We ran r2SCAN meta-GGA on Al substituting for Mn (site 2 of 2) in α-MnMoO4 (C2/m) (12.5% Al) (remark: not the ground state) and found that its total spin moment per cell is 34 Bohr magnetons and its highest spin moment of any atom is 4.251 Bohr magnetons.
When the point defect Cl$_{\mathrm{O}}$ (site 2 of 2) in tetragonal O$_6$Sn$_2$Ti (P4$_2$/mnm) (1 in 24) is calculated with r2SCAN meta-GGA, the total spin moment per cell is 1 Bohr magnetons and the highest spin moment of any atom is 0.284 Bohr magnetons.
When Cd substituting for In in TlCu2InCl6 (R-3) (1 in 4) is calculated with DFT (PBEsol), the total spin moment per cell is 1 Bohr magnetons and the highest spin moment of any atom is 0.104 Bohr magnetons.
We ran r2SCAN meta-GGA on the point defect Zn$_{\mathrm{In}}$ in monoclinic InLiO$_6$Si$_2$ (C2/c) (1 in 4) and found that its total spin moment per cell is 1 Bohr magnetons and its highest spin moment of any atom is 0.239 Bohr magnetons.
When C substituting for N in MnN4H8Cl2 (C2/m) (1 in 12) is calculated with r2SCAN+rVV10, the total spin moment per cell is 14 Bohr magnetons and the highest spin moment of any atom is 4.420 Bohr magnetons.
We ran BLYP on Fe substituting for In in thortveitite-type In2Ge2O7 (C2/m) (1 in 8) and found that its total spin moment per cell is 5 Bohr magnetons and its highest spin moment of any atom is 3.975 Bohr magnetons.
When the point defect V$_{\mathrm{As}}^{×}$ (site 4 of 6) in monoclinic As$_6$B$_8$PSb (Cm) (32-atom cell) is calculated with r2SCAN+D3(BJ)-ATM, the total spin moment per cell is 1 Bohr magnetons and the highest spin moment of any atom is 0.235 Bohr magnetons.
We ran r2SCAN+rVV10 on the point defect H$_{\mathrm{i}}^{×}$ in rhombohedral In$_6$O$_{12}$Re (R$\bar{3}$) (38-atom cell) and found that its total spin moment per cell is 3 Bohr magnetons and its highest spin moment of any atom is 1.055 Bohr magnetons.
When the point defect S$_{\mathrm{O}}$ (site 1 of 2) in rhombohedral MgMn$_2$O$_6$Sn (R3) (1 in 24) is calculated with r2SCAN meta-GGA, the total spin moment per cell is 32 Bohr magnetons and the highest spin moment of any atom is 4.077 Bohr magnetons.
When the point defect P$_{\mathrm{O}}$ (next to 2 Pb) in orthorhombic potassium plumbate (K$_2$PbO$_3$) (Cmc2$_1$) (1 in 18) is calculated with r2SCAN meta-GGA, the total spin moment per cell is 1 Bohr magnetons and the highest spin moment of any atom is 0.568 Bohr magnetons.
When the point defect Na$_{\mathrm{Ti}}$ in LiNbO3-type magnesium titanate (1 in 8) is calculated with PBEsol+SOC, the total spin moment per cell is 3 Bohr magnetons, the highest spin moment of any atom is 0.521 Bohr magnetons and the largest single-atom μ$_{orb}$ (magnitude) is 0.005 Bohr magnetons.
When a neutral F vacancy in BaSrCu2S2F2 (P4mm) (32-atom cell) is calculated with HSE06 hybrid DFT (remark: doubtful), the total spin moment per cell is 1 Bohr magnetons.